Relaxed structures from a DFT study of these cases:
- a Si dangling bond (backed by three Si) with added Cl near the interface of Si2N2O on Si(001)
- a Si dangling bond (backed by three Si) near the interface of Si2N2O on Si(001)

They can include metastable forms and reference structures, such as a clean host or a free molecule. Learned potentials proposed many of the starting structures, and made any amorphous part.

A periodic cell (ClH7N50O25Si161), relaxed in r2SCAN:
244
Lattice="11.5491 0 0 0 11.5491 0 -0.0578 0.2343 28.0609" pbc="T T T"
O 7.336 7.479 0.05
N 11.333 0.228 0.152
N 3.507 3.309 0.367
Si 9.496 3.897 0.72
Si 6.544 11.487 0.66
Si 1.389 0.315 0.883
Si 5.104 3.692 0.927
Si 5.9 7.632 0.861
Si 9.709 0.091 0.963
Si 1.507 7.723 1.001
Si 2.084 3.997 1.147
Si 10.635 7.747 1.22
Si 5.827 1.803 2.104
Si 9.643 5.811 2.144
Si 5.987 9.644 2.095
Si 1.942 9.809 2.059
Si 9.539 2.045 2.25
Si 5.609 5.703 2.187
Si 9.774 9.683 2.262
Si 1.682 2.06 2.415
Si 1.991 5.92 2.419
Si 3.934 9.759 3.394
Si 3.823 1.902 3.488
Si 7.654 5.795 3.472
Si 7.637 1.977 3.591
Si 11.52 5.739 3.632
Si 7.802 9.61 3.576
Si 0.121 9.743 3.625
Si 11.372 2.024 3.747
Si 3.886 5.897 3.732
Si 3.853 0.04 4.9
Si 3.865 3.85 4.893
Si 7.684 3.915 4.912
Si 7.698 7.696 4.921
Si 0.006 7.753 4.922
Si 3.89 7.887 4.923
Si 7.714 11.573 4.917
Si 11.53 0.065 5.027
Si 11.501 3.915 5.076
Si 1.946 0.063 6.305
Si 5.778 0.054 6.27
Si 1.955 3.875 6.288
Si 5.766 3.912 6.274
Si 9.557 3.92 6.348
Si 9.622 7.738 6.301
Si 1.945 7.776 6.278
Si 5.786 7.795 6.311
Si 9.592 11.585 6.343
Si 5.782 1.993 7.633
Si 1.955 5.816 7.616
Si 5.75 5.83 7.644
Si 1.942 1.982 7.668
Si 9.594 1.982 7.678
Si 9.6 5.829 7.694
Si 1.915 9.689 7.662
Si 5.778 9.716 7.674
Si 9.59 9.665 7.69
Si -0.005 1.991 9.003
Si 3.864 2.011 9.009
Si 7.675 1.995 9.031
Si 0.024 5.792 8.985
Si 3.836 5.809 9.02
Si 7.663 5.826 9.034
Si -0.006 9.683 9.024
Si 3.843 9.707 9.028
Si 7.673 9.712 9.063
Si 0.015 7.714 10.323
Si 3.836 7.746 10.337
Si 3.848 0.116 10.377
Si 7.673 0.108 10.419
Si 0.005 3.892 10.402
Si 3.828 3.898 10.424
Si 7.673 3.896 10.421
Si 7.654 7.756 10.365
Si -0.007 11.634 10.368
Si 9.624 7.722 11.639
Si 9.626 0.099 11.735
Si 1.921 0.159 11.727
Si 5.729 7.718 11.713
Si 1.925 7.753 11.695
Si 5.738 0.121 11.781
Si 1.903 3.894 11.819
Si 5.744 3.877 11.798
Si 9.623 3.889 11.768
Si 9.633 9.648 12.95
Si 1.91 9.737 12.954
Si 5.701 9.669 12.991
Si 5.753 5.811 13.122
Si 1.927 5.869 13.116
Si 9.582 5.856 13.062
Si 9.664 1.978 13.181
Si 1.894 1.993 13.264
Si 5.727 2.007 13.26
Si 7.674 9.536 14.205
Si 3.775 9.697 14.339
Si 0.006 9.824 14.28
Si 11.498 5.991 14.391
Si 7.74 1.936 14.53
Si 3.853 5.802 14.511
Si 7.684 5.772 14.473
Si -0.028 2.04 14.694
Si 3.792 1.985 14.709
Si 7.661 11.363 15.589
Si 7.601 7.746 15.734
Si 3.775 7.806 15.719
Si -0.019 7.997 15.667
Si 0 4.191 15.85
Si 7.823 3.884 15.907
Si 3.795 11.442 15.909
Si 11.438 11.494 15.938
Si 3.801 4.005 16.084
Si 9.558 8.222 16.906
Si 5.845 10.691 16.888
Si 1.852 7.873 17.083
Si 5.649 8.178 17.056
Si 5.887 3.673 17.216
Si 9.365 11.118 17.162
Si 9.738 4.417 17.325
Si 1.794 4.65 17.327
Si 1.822 11.112 17.256
O 9.284 1.01 17.99
N 1.684 6.31 18.028
N 1.896 9.454 17.98
N 9.1 9.591 18.049
N 6.07 2.196 18.25
H 10.089 3.349 18.286
O 5.309 7.272 18.424
O 1.485 3.513 18.489
Si 9.764 6.582 18.461
N 1.924 0.671 18.598
N 6.293 4.697 18.613
Si 6.145 0.499 18.713
N 8.252 7.156 19.082
Si 1.718 2.214 19.419
Si 5.492 5.982 19.416
Si 8.842 1.462 19.472
Si 6.629 3.267 19.492
Si 8.29 8.851 19.472
N 11.011 7.049 19.641
N 4.845 11.216 19.59
Si 3.307 0.352 19.707
Si 1.106 6.56 19.68
Si 1.643 9.464 19.685
N 7.489 0.482 19.859
N 8.232 3.022 19.943
H 7.902 6.676 19.906
O 6.805 9.391 19.92
N 3.363 2.06 19.964
N 4.099 5.147 20
O 0.065 9.661 20.036
N 2.092 7.92 20.336
O 10.115 1.176 20.433
N 2.506 10.641 20.603
Si 4.108 3.421 20.665
Si 10.835 8.401 20.723
Si 5.498 10.014 20.737
O 5.701 3.124 20.834
N 1.327 5.313 20.774
O 6.271 6.483 20.813
N 0.798 2.494 20.936
N 9.215 8.788 20.939
Si 2.983 5.482 21.244
N 4.712 8.591 21.419
Si 7.475 0.345 21.576
Si 10.832 2.077 21.582
Si 8.417 3.275 21.659
O 10.028 3.506 21.77
Si 1.328 3.907 21.788
Si 3.058 8.139 21.806
N 3.047 3.888 21.879
N 6.006 11.147 21.975
H 7.671 4.447 22.087
Si 5.894 7.454 22.089
O -0.041 8.178 22.189
Si 2.406 10.795 22.278
N 8.695 10.988 22.323
N 8.018 1.783 22.466
N 3.011 6.595 22.518
Si 8.668 9.304 22.473
O 3.591 0.209 22.711
N 7.145 8.492 22.734
O 1.059 11.439 22.842
N 2.589 9.277 22.986
Si 5.114 0.345 23.206
N 10.731 1.435 23.206
Si 9.112 0.732 23.392
N 5.145 2.057 23.375
H 6.022 2.558 23.412
N 0.78 4.278 23.427
N 5.343 6.37 23.417
H 6.739 8.862 23.596
O 7.889 6.032 23.766
Si 11.082 8.081 23.753
Si 0.797 1.108 23.881
N 9.725 9.149 23.902
N 2.171 2.159 23.954
Si 3.746 5.988 23.984
N 10.487 6.516 23.973
Si 3.843 2.625 24.291
Si 11.29 5.112 24.421
N 3.471 4.334 24.451
Si 6.488 5.982 24.573
Si 2.186 9.358 24.643
Si 1.86 3.716 24.692
Si 9.13 5.897 24.756
N 0.889 8.195 24.828
N 5.388 11.369 24.8
N 8.469 11.594 24.88
N 9.845 4.341 24.99
H 1.74 10.684 24.95
H 5.232 10.416 25.101
O 6.542 4.501 25.236
Si 9.163 10.062 25.252
O 0.57 0.744 25.448
N 3.204 6.801 25.411
O 6.316 7.182 25.685
N 0.712 5.491 25.839
O 3.433 9.309 25.755
Si 1.507 6.98 25.894
N 4.114 2.079 25.957
O 8.026 9.182 26.039
Si 5.407 0.982 26.057
N 6.848 1.973 26.142
O 8.664 6.53 26.167
O 10.362 10.573 26.231
N 9.779 1.76 26.314
Si 8.244 0.997 26.354
N 1.626 3.219 26.356
Si 9.741 3.452 26.437
Si 10.97 0.518 26.526
Si 7.604 7.704 26.533
Si 6.863 3.64 26.601
Si 3.555 7.947 26.655
Si 2.941 2.417 27.145
Cl 10.551 8.028 27.221
Si 0.798 4.41 27.262
N 8.357 3.875 27.381
N 2.012 7.637 27.431
O 5.449 11.66 27.447
O 5.77 4.253 27.583
N 10.775 4.007 27.68
O 4.713 8.045 27.745
O 2.422 0.991 27.789
N 8.143 0.288 27.991

A periodic cell (ClH7N50O25Si161), relaxed in HSE06:
244
Lattice="11.5491 0 0 0 11.5491 0 -0.0578 0.2343 28.0609" pbc="T T T"
O 7.321 7.491 0.042
N 11.332 0.223 0.149
N 3.51 3.301 0.376
Si 9.507 3.894 0.728
Si 6.549 11.5 0.663
Si 1.385 0.314 0.882
Si 5.102 3.685 0.945
Si 5.889 7.635 0.854
Si 9.711 0.094 0.958
Si 1.501 7.718 1.002
Si 2.09 3.992 1.15
Si 10.634 7.747 1.235
Si 5.829 1.801 2.123
Si 5.983 9.649 2.091
Si 1.935 9.807 2.061
Si 5.607 5.706 2.191
Si 9.645 5.807 2.154
Si 9.543 2.042 2.255
Si 9.773 9.688 2.267
Si 1.682 2.056 2.417
Si 1.991 5.918 2.421
Si 3.931 9.761 3.393
Si 3.821 1.899 3.493
Si 7.651 5.795 3.476
Si 7.642 1.978 3.601
Si 11.522 5.737 3.635
Si 7.798 9.61 3.576
Si 0.12 9.744 3.628
Si 3.885 5.899 3.737
Si 11.374 2.024 3.753
Si 3.864 3.849 4.894
Si 7.684 3.918 4.917
Si 7.696 7.697 4.922
Si 0.004 7.752 4.922
Si 3.886 7.891 4.924
Si 3.85 11.587 4.905
Si 7.713 11.571 4.92
Si 11.53 0.065 5.031
Si 11.502 3.915 5.081
Si 1.944 0.062 6.31
Si 5.777 0.053 6.272
Si 1.955 3.874 6.291
Si 5.764 3.912 6.276
Si 9.62 7.739 6.301
Si 1.942 7.777 6.278
Si 5.783 7.795 6.312
Si 9.591 11.584 6.345
Si 9.557 3.921 6.352
Si 5.779 1.992 7.634
Si 1.952 5.817 7.617
Si 5.747 5.83 7.645
Si 1.94 1.982 7.671
Si 9.592 1.982 7.679
Si 9.598 5.831 7.696
Si 1.911 9.688 7.664
Si 5.776 9.715 7.676
Si 9.588 9.664 7.691
Si -0.008 1.991 9.005
Si 3.861 2.011 9.011
Si 7.672 1.995 9.032
Si 0.022 5.792 8.985
Si 3.833 5.809 9.02
Si 7.66 5.825 9.035
Si -0.009 9.682 9.026
Si 3.84 9.707 9.028
Si 7.67 9.712 9.063
Si 0.012 7.713 10.324
Si 3.832 7.747 10.336
Si 3.845 0.115 10.377
Si 7.669 0.107 10.42
Si 0.002 3.892 10.402
Si 3.824 3.898 10.424
Si 7.669 3.896 10.422
Si 7.651 7.756 10.365
Si -0.011 11.634 10.369
Si 9.621 7.721 11.638
Si 9.623 0.098 11.735
Si 1.917 0.158 11.727
Si 5.725 7.721 11.712
Si 1.922 7.752 11.695
Si 5.734 0.121 11.781
Si 1.899 3.893 11.819
Si 5.739 3.878 11.798
Si 9.62 3.888 11.768
Si 9.63 9.647 12.95
Si 1.907 9.735 12.953
Si 5.696 9.671 12.991
Si 5.747 5.814 13.118
Si 1.922 5.868 13.116
Si 9.578 5.855 13.061
Si 9.66 1.976 13.181
Si 1.889 1.99 13.263
Si 5.721 2.006 13.259
Si 7.67 9.537 14.202
Si 3.77 9.694 14.339
Si 0.003 9.823 14.28
Si 11.494 5.992 14.391
Si 7.734 1.938 14.527
Si 3.849 5.801 14.508
Si 7.677 5.776 14.467
Si 3.786 1.981 14.707
Si 11.516 2.037 14.694
Si 7.654 11.363 15.587
Si 7.595 7.75 15.728
Si 3.767 7.804 15.72
Si -0.025 7.998 15.668
Si -0.007 4.189 15.848
Si 7.811 3.89 15.899
Si 3.789 11.436 15.909
Si 11.435 11.49 15.94
Si 3.795 4.002 16.077
Si 9.549 8.227 16.905
Si 5.84 10.683 16.887
Si 1.845 7.868 17.087
Si 5.646 8.172 17.051
Si 5.881 3.664 17.217
Si 9.358 11.117 17.159
Si 9.723 4.427 17.311
Si 1.789 4.645 17.326
Si 1.821 11.104 17.264
O 9.28 1.001 17.995
N 1.678 6.305 18.026
N 1.892 9.447 17.984
N 9.096 9.592 18.043
N 6.066 2.19 18.247
H 10.052 3.357 18.273
O 5.313 7.255 18.41
O 1.489 3.498 18.479
Si 9.76 6.589 18.456
N 1.928 0.661 18.606
N 6.285 4.684 18.613
Si 6.141 0.494 18.714
N 8.252 7.163 19.078
Si 1.72 2.209 19.422
Si 5.487 5.972 19.411
Si 8.835 1.456 19.474
Si 6.623 3.255 19.491
Si 8.291 8.856 19.467
N 11.009 7.045 19.636
N 4.845 11.213 19.591
Si 3.306 0.345 19.711
Si 1.104 6.555 19.679
Si 1.646 9.456 19.689
N 7.48 0.482 19.861
N 8.228 3.015 19.939
H 7.888 6.684 19.894
O 6.808 9.397 19.92
N 3.359 2.053 19.97
N 4.097 5.136 19.997
O 0.072 9.651 20.044
N 2.092 7.91 20.335
O 10.109 1.175 20.433
N 2.516 10.628 20.61
Si 4.105 3.419 20.662
Si 10.835 8.394 20.72
Si 5.501 10.017 20.74
O 5.696 3.117 20.831
N 1.329 5.308 20.773
O 6.26 6.48 20.806
N 0.794 2.494 20.932
N 9.218 8.795 20.93
Si 2.982 5.479 21.238
N 4.713 8.594 21.419
Si 7.472 0.344 21.577
Si 10.828 2.074 21.579
Si 8.416 3.265 21.652
O 10.024 3.499 21.765
Si 1.328 3.902 21.79
Si 3.061 8.138 21.799
N 3.046 3.887 21.877
N 6.003 11.149 21.979
H 7.671 4.437 22.084
Si 5.889 7.45 22.085
O 11.492 8.158 22.188
Si 2.409 10.786 22.285
N 8.688 10.984 22.326
N 8.021 1.777 22.462
N 3.025 6.593 22.508
Si 8.666 9.3 22.465
N 7.147 8.482 22.725
O 3.594 11.737 22.737
O 1.068 11.447 22.838
N 2.577 9.264 22.984
Si 5.116 0.341 23.217
N 10.732 1.429 23.199
Si 9.115 0.729 23.387
N 5.14 2.052 23.383
H 6.013 2.558 23.403
N 0.776 4.277 23.428
N 5.345 6.373 23.422
H 6.748 8.84 23.592
O 7.888 6.017 23.772
Si 11.07 8.072 23.752
Si 0.797 1.111 23.877
N 9.72 9.148 23.896
N 2.165 2.167 23.955
Si 3.745 5.988 23.98
N 10.48 6.51 23.988
Si 3.835 2.625 24.293
N 3.467 4.336 24.448
Si 11.286 5.107 24.424
Si 6.489 5.991 24.581
Si 2.171 9.343 24.64
Si 1.857 3.725 24.696
Si 9.124 5.89 24.767
N 0.875 8.184 24.827
N 5.4 11.374 24.812
H 1.711 10.667 24.937
N 8.48 11.602 24.881
N 9.847 4.34 25.003
H 5.215 10.431 25.121
Si 9.166 10.066 25.246
O 6.539 4.522 25.268
O 0.566 0.739 25.441
N 3.194 6.806 25.402
O 6.321 7.203 25.675
N 0.723 5.474 25.834
O 3.412 9.308 25.757
Si 1.5 6.974 25.891
N 4.114 2.084 25.958
O 8.036 9.187 26.037
Si 5.416 0.998 26.057
N 6.858 1.983 26.142
O 8.656 6.534 26.17
O 10.361 10.571 26.228
N 9.784 1.761 26.32
Si 8.25 1.001 26.357
N 1.633 3.217 26.357
Si 9.747 3.45 26.448
Si 10.97 0.514 26.523
Si 7.604 7.715 26.53
Si 6.873 3.645 26.616
Si 3.54 7.947 26.652
Si 2.943 2.416 27.149
Cl 10.543 8.024 27.239
Si 0.805 4.402 27.263
N 8.369 3.873 27.393
N 2.002 7.628 27.429
O 5.456 11.688 27.454
O 5.787 4.235 27.613
N 10.784 4.004 27.687
O 4.696 8.034 27.745
O 2.418 0.994 27.795
N 8.145 0.297 27.993
